Simulation summary

Crystal & Space group & System & Method & Remark & Electron effective mass [m₀] \\
\hline
K2Sn2AsSb & #156 & - & DFT (PBE) & doubtful: the gap is so narrow that the bands may be inverted & 0.60 \\
ScGeBiTe4 & #160 & - & DFT-LDA & - & 0.43 \\
AlNbO4 & #65 & - & DFT (PBE) & - & 0.87 \\
Sn3SiC4 & P-43m & - & DFT-LDA & - & 0.57 \\
In4SiGe3O14 & R-3m & - & DFT (PBE) & - & 0.19 \\
Rb3NaMg4F12 & Im-3m & - & DFT (PBE) & - & 0.50 \\
MgZnGa4O8 & F-43m & - & WC & - & 0.26 \\
MgCd3Hg2Zn2Te8 & #5 & - & DFT (PBE) & - & 0.05 \\
ScGe2SbSe5 & #156 & nanosheet, 1L & rSCAN & - & 0.30 \\
Cd4TeSe2S & P-42m & - & PBEsol+D3(BJ) & - & 0.06 \\
1T-HfS2 & P-3m1 & - & DFT (PBEsol) & - & 0.57 \\
WMo3Te3S2Se3 & #6 & - & r2SCAN+rVV10 & - & 0.69 \\